crystal & case & functional & remark & mean bond length of Ta [Å] \\
\hline
La+Ta co-substituted Hf$_{0.5}$Zr$_{0.5}$O$_2$ with the tetragonal P42/nmc structure (cation-site fractions: 6.25% La, 6.25% Ta) & polar-phase (001) in-plane lattice, ε$_∥$ = 0%, this phase in its lowest-energy epitaxial orientation, single quasirandom Hf$_{14}$Zr$_{14}$La$_2$Ta$_2$O$_{64}$ supercell & r2SCAN+rVV10 & the tetragonal cell is distorted, and is tetragonal only on average & 1.966 \\